Calculated properties

Q: What does r2SCAN meta-GGA give for monoclinic Ba2Sr2Ga3 in C2/m, No. 12?
A: The reflectance (450 nm) is 50 %, the reflectance (550 nm) is 56 %, the reflectance (633 nm) is 57 % and the reflectance (650 nm) is 57 %.

Task: estimate the r2SCAN meta-GGA result for tetragonal Sc2Rh5GeB2 in P4/mbm, No. 127.
Answer: reflectance (450 nm) 45 %, reflectance (550 nm) 50 %, reflectance (633 nm) 48 % and reflectance (650 nm) 48 %

Q: What does r2SCAN meta-GGA give for LuFe4B in P6/mmm?
A: The reflectance (450 nm) is 54 %, the reflectance (550 nm) is 58 %, the reflectance (633 nm) is 59 % and the reflectance (650 nm) is 59 %.

Task: estimate the r2SCAN meta-GGA result for orthorhombic KAu4Sn6 in Fddd, No. 70.
Answer: reflectance (450 nm) 61 %, reflectance (550 nm) 65 %, reflectance (633 nm) 67 % and reflectance (650 nm) 67 %

Q: What does r2SCAN meta-GGA give for Ti5NiIr4 in P4/mmm?
A: The reflectance (450 nm) is 53 %, the reflectance (550 nm) is 52 %, the reflectance (633 nm) is 51 % and the reflectance (650 nm) is 50 %.

Task: estimate the r2SCAN meta-GGA result for rhombohedral Sc4NiRh2Ga in R-3m, No. 166.
Answer: reflectance (450 nm) 33 %, reflectance (550 nm) 31 %, reflectance (633 nm) 40 % and reflectance (650 nm) 44 %

Task: estimate the r2SCAN meta-GGA result for cubic Mg3Al2 in P4132, No. 213.
Answer: reflectance (450 nm) 85 %, reflectance (550 nm) 85 %, reflectance (633 nm) 83 % and reflectance (650 nm) 83 %

Task: estimate the r2SCAN meta-GGA result for tetragonal SrScZn2 in P4/mmm, No. 123.
Answer: reflectance (450 nm) 54 %, reflectance (550 nm) 51 %, reflectance (633 nm) 53 % and reflectance (650 nm) 53 %

Task: estimate the r2SCAN meta-GGA result for hexagonal Sc4CuC2Bi in P-6m2, No. 187.
Answer: reflectance (450 nm) 48 %, reflectance (550 nm) 48 %, reflectance (633 nm) 46 % and reflectance (650 nm) 44 %

Q: What does r2SCAN meta-GGA give for tetragonal ordered Hf0.5Zr1.5Cu in P4/mmm, No. 123?
A: The reflectance (450 nm) is 48 %, the reflectance (550 nm) is 58 %, the reflectance (633 nm) is 59 % and the reflectance (650 nm) is 60 %.

Task: estimate the r2SCAN meta-GGA result for hexagonal ScAuSi in P63mc, No. 186.
Answer: reflectance (450 nm) 55 %, reflectance (550 nm) 54 %, reflectance (633 nm) 52 % and reflectance (650 nm) 52 %

Q: What does r2SCAN+rVV10 give for monoclinic Sr4PdBi2Sb2 in C2/m, No. 12?
A: The reflectance (450 nm) is 48 %, the reflectance (550 nm) is 47 %, the reflectance (633 nm) is 50 % and the reflectance (650 nm) is 50 %.

Q: What does r2SCAN meta-GGA give for FeNiGa in P3m1?
A: The reflectance (450 nm) is 44 %, the reflectance (550 nm) is 49 %, the reflectance (633 nm) is 53 % and the reflectance (650 nm) is 53 %.

Task: estimate the r2SCAN meta-GGA result for rhombohedral La2Mg15Al2 in R-3m, No. 166.
Answer: reflectance (450 nm) 71 %, reflectance (550 nm) 74 %, reflectance (633 nm) 76 % and reflectance (650 nm) 76 %

Task: estimate the r2SCAN meta-GGA result for tetragonal BaIrAsF in P4/nmm, No. 129.
Answer: reflectance (450 nm) 33 %, reflectance (550 nm) 35 %, reflectance (633 nm) 27 % and reflectance (650 nm) 26 %

Task: estimate the r2SCAN+rVV10 result for Sr6RhIr in Amm2.
Answer: reflectance (450 nm) 48 %, reflectance (550 nm) 49 %, reflectance (633 nm) 51 % and reflectance (650 nm) 52 %

Q: What does r2SCAN meta-GGA give for orthorhombic Ca2CuRhN2 in Pmmm, No. 47?
A: The reflectance (450 nm) is 32 %, the reflectance (550 nm) is 39 %, the reflectance (633 nm) is 43 % and the reflectance (650 nm) is 43 %.

Task: estimate the r2SCAN meta-GGA result for orthorhombic WAl2 in Cmcm, No. 63.
Answer: reflectance (450 nm) 49 %, reflectance (550 nm) 45 %, reflectance (633 nm) 45 % and reflectance (650 nm) 45 %

Task: estimate the r2SCAN meta-GGA result for orthorhombic UMoC2 in Pnma, No. 62.
Answer: reflectance (450 nm) 47 %, reflectance (550 nm) 47 %, reflectance (633 nm) 50 % and reflectance (650 nm) 51 %

Task: estimate the r2SCAN+rVV10 result for trigonal Ca9Sb3N2 in P-3m1, No. 164.
Answer: reflectance (450 nm) 32 %, reflectance (550 nm) 19 %, reflectance (633 nm) 22 % and reflectance (650 nm) 26 %

Q: What does r2SCAN meta-GGA give for cubic ordered Cr3Ga0.5Al0.5 in Pm-3, No. 200?
A: The reflectance (450 nm) is 49 %, the reflectance (550 nm) is 49 %, the reflectance (633 nm) is 47 % and the reflectance (650 nm) is 48 %.

Q: What does r2SCAN meta-GGA give for tetragonal Ta2MnRu in P4/mmm, No. 123?
A: The reflectance (450 nm) is 57 %, the reflectance (550 nm) is 56 %, the reflectance (633 nm) is 54 % and the reflectance (650 nm) is 53 %.

Q: What does r2SCAN meta-GGA give for hexagonal Ce3Ru4Al12 in P63/mmc, No. 194?
A: The reflectance (450 nm) is 47 %, the reflectance (550 nm) is 50 %, the reflectance (633 nm) is 50 % and the reflectance (650 nm) is 51 %.

Task: estimate the r2SCAN meta-GGA result for orthorhombic Ba2Cu2In in Cmmm, No. 65.
Answer: reflectance (450 nm) 51 %, reflectance (550 nm) 51 %, reflectance (633 nm) 52 % and reflectance (650 nm) 53 %